Calculated properties

ωB97M-V//r2SCAN+rVV10 run on HfF4(100) with one added HfF4 unit, reaction Hf* + 4 F* + 4 SiH4(g) → HfH4(g) + 4 SiH3F(g) at the added Hf atom (originally bonded to 6 F), 1.52 nm² cell (remark: r2SCAN+rVV10 missed its lab check on which materials etch) finished: overall reaction energy per atom removed = 6.76 eV
ωB97M-V//r2SCAN+rVV10 run on GaF3(01-12) surface at a six-coordinate site, reaction Ga* + 3 F* + 3 H(Me2amd)(g) → Ga vacancy + Ga(Me2amd)3(g) + 3 HF(g) (Me2amd = N,N'-dimethylacetamidinate) at a top Ga atom (originally bonded to 6 F), 2.01 nm² cell (remark: r2SCAN+rVV10 missed its lab check on which materials etch) finished: overall reaction energy per atom removed = 4.50 eV
ωB97M-V//r2SCAN+rVV10 run on fluorinated monoclinic HfO2(-111), with 18.3 F per nm², reaction Hf* + 4 F* + 3 iPrOH(g) → Hf vacancy + HfF(OiPr)3(g) + 3 HF(g) at a top Hf atom (originally bonded to 6 F; already out on the surface, 6.3 Å from its lattice site), in a rebuilt form of the surface, 1.31 nm² cell (remark: r2SCAN+rVV10 missed its lab check on which materials etch; the surface has many rebuilt forms, and lower ones may exist; the surface is metastable, as it has a lower form) finished: overall reaction energy per atom removed = 3.71 eV
RPBE//r2SCAN+rVV10 run on bulk CuCl (F-43m), etch reaction CuCl(s) + iPrOH(g) → Cu(OiPr)(g) + HCl(g) (remark: only r2SCAN+rVV10 has a lab check's verdict) finished: overall reaction energy per atom removed = 2.58 eV